Calculated properties

HISS gives LaZn4(100) (Cmcm) (12.5 Å thick film) a work function of 3.73 eV. DFT-r2SCAN predicts that the (010) surface of In8GaBi2 (Immm) (8.0 Å film) has a work function of 3.99 eV. DFT-HSE06 predicts that Zr4ZnGa(101) (P4/mcc) (6.1 Å thick film) has a work function of 3.61 eV. DFT-HSE06 gives Cs2AuCdO(010) (P2_1/m) (7.3 Å thick film) a work function of 2.40 eV. DFT-PBEsol gives a (010) surface slab of Ga (thickness ≈ 12 Å) a work function of 4.35 eV. HSE03 predicts that USbTe(100) (P4/nmm) (8.5 Å thick film) (remark: doubtful: this k-mesh is coarse for a metal) has a work function of 4.17 eV. DFT-r2SCAN gives Fe5Pd7(100) (C2/m) (13.2 Å thick film) a work function of 4.29 eV. DFT-HSE06 gives Ag6ZnGa5(010) (C2/m) (4.4 Å thick film) a work function of 4.44 eV. DFT-HSE06 gives MgNi2In(10-10) (P6_3/mmc) (7.4 Å thick film) a work function of 4.33 eV. DFT-PBEsol gives the (110) surface of Sc4RuPd3 (P4/mmm) (9.1 Å film) a work function of 3.86 eV. DFT-PBEsol predicts that MgYGe(001) (I4/mmm) (7.6 Å thick film) has a work function of 2.89 eV. DFT (LDA) predicts that the (10-11) surface of TiNi6Ge6 (P6/mmm) (11.3 Å film) has a work function of 4.82 eV.